DFT results

crystal; case; theory; remark; standard Gibbs energy change at 25 °C [kJ/mol]
aqueous conversion of [Fe(CH2N5)2(H2O)4] (octahedral, quintet, ligand bound by 2 ring N) to [Fe(CH2N5)2(H2O)3] (trigonal bipyramidal, quintet, ligand bound by 2 ring N); "balanced by liquid water; ligand, in any protonation state: 5-aminotetrazolate"; ωB97M-V/SMD//B3LYP-D4 with no outer waters; not checked against measurements; 7.6